First-principles data

Ag4 Al1 B2 Ga1 S8 [C2]
functional: HSE06
volume: 18.7 Å³/atom